First-principles data

ordered BiI0.75Br0.25 (space group Cm, monoclinic) was studied in r2SCAN+D3(BJ), where its formation energy from the elements equals -0.6 eV/atom.
Within PET-OMat-S (machine-learned potential), Ta4CP3 (space group Pm-3m, cubic) is found to have a formation energy from the elements of -0.2 eV/atom.
Within DFT-PBE, NiCoFe2 (space group Cm, monoclinic) is found to have a formation energy from the elements of 0.0 eV/atom.
Within DFT-PBE, ordered Ta0.5Nb0.5As0.5P0.5 (space group Pc, monoclinic) is found to have a formation energy from the elements of -0.8 eV/atom.
BiSbSe2Te (space group R3m) was studied in r2SCAN+D3(BJ) (remark: doubtful: it includes the strain energy of another functional's geometry), where its formation energy from the elements equals -0.3 eV/atom.
Within PET-MAD-S 1.6 (machine-learned potential), chalcopyrite CdGeAs2 (space group I-42d) is found to have a formation energy from the elements of -0.1 eV/atom. In the lab, it shows a formation enthalpy of -64.8 kJ/mol, or -0.168 eV/atom.
Within r2SCAN+D3(BJ)-ATM, AgAsO3 (space group C2/c, monoclinic) (remark: doubtful: it includes the strain energy of another functional's geometry) is found to have a formation energy from the elements of -0.9 eV/atom.
Within DFT-PBEsol, scandium aluminate (ScAlO3) (space group R3c, rhombohedral) (remark: doubtful: it includes the strain energy of another functional's geometry) is found to have a formation energy from the elements of -3.3 eV/atom.
silicon ditelluride (SiTe2) (space group I-42d, tetragonal) was studied in PW91, where its formation energy from the elements equals 0.0 eV/atom.
An ultrathin sheet of Ge2PBr (space group Pmn2_1, orthorhombic) (1 layer) was studied in rev-vdW-DF2, where its formation energy from the elements equals -0.2 eV/atom.
Within DFT-PBEsol, FeMnV2 (space group P4/mmm, tetragonal) (remark: doubtful: it includes the strain energy of another functional's geometry) is found to have a formation energy from the elements of -0.2 eV/atom.
Within PW91, Nb2MgPbSr2O9 (space group P-3m1, trigonal) (remark: doubtful: it includes the strain energy of another functional's geometry) is found to have a formation energy from the elements of -2.7 eV/atom.
Within DFT-PBEsol, ordered Ga0.4Al0.6P0.4As0.6 (space group Imm2, orthorhombic) is found to have a formation energy from the elements of -0.4 eV/atom.
Within MACE-MPA-0 (machine-learned potential), lithium niobate-type zinc metagermanate is found to have a formation energy from the elements of -1.6 eV/atom.
Within PBE+D3(BJ), GeSSe (space group P2/m, monoclinic) is found to have a formation energy from the elements of -0.2 eV/atom.
Within DFT-PBE, Cr3VTe6 (space group R-3, rhombohedral) is found to have a formation energy from the elements of -0.3 eV/atom.